Computed values

Crystal; Space group; System; Theory; Remark; Result; measured
tetragonal In₄NPAs₂; P4̄m2; -; PET-OMAD-S (machine-learned potential); -; bulk modulus 70 GPa; -
cubic Li₄MgZn₃As₄; P4̄3m; -; MN12-L; -; hole mass (harmonic mean over directions) 0.215 m_e; -
tetragonal Sc₂FeCuCo₄C₂; I4/mmm; -; SevenNet-l3i5 (machine-learned potential); -; formation energy -0.27 eV/atom; -
LaNi3Cu2; Cmmm; -; DFT-r2SCAN; -; volume 14.4 Å³/atom; -
orthorhombic HfZr₂Pt₃Ni₃Zn₃; Imm2; -; DFT-r2SCAN; -; formation energy -0.66 eV/atom; -
rhombohedral ordered SrS₀.₅Se₀.₅; R3m; -; DFT-PBEsol; without LO-TO splitting; highest zone-center phonon frequency 222 cm-1; -
monoclinic VCl₂; C2/m; strained +3% in shear between [010] and [001]; PET-OMat-S+D3(BJ) (machine-learned potential); doubtful: it relaxed to a cell whose proportions differ from the given one's by over 8%; "highest zone-centre vibration of the computed cell 290.9 cm⁻¹; energy relative to the unstrained cell 0.398 meV/atom; shear stress 0.221 GPa"; -
rhombohedral In₂O₃; R3̄; -; r2SCAN+D4; -; "mean electronic relative permittivity 4.252; long-wavelength refractive index (mean over directions) 2.062"; In2O3 (Ia-3): electronic permittivity = 3.95, refractive index = 1.95 (at 1250 nm)
MgCu4Sn-type MgYNi₄; -; -; DFT-HSE06; -; formation energy -0.31 eV/atom; -
cubic TiGe; P2₁3; -; PBEsol+DMFT; -; "largest lasting moment of a d shell in the paramagnet 0.189 μB; largest instantaneous moment of a d shell 1.642 μB; mass enhancement of the quasiparticles 1.174"; -
monoclinic ZnSeF; C2; under biaxial strain of +2.4% in the (001) plane, other dimensions fixed; DFT-HSE06; without LO-TO splitting; highest zone-center phonon frequency 493 cm-1; -
trigonal ordered Sn₀.₂₅Si₀.₂₅Ge₀.₅; P3m1; at 4.5 gigapascals; DFT-r2SCAN; -; density of states within about 0.2 eV of the Fermi level 0.063 states/eV per atom; -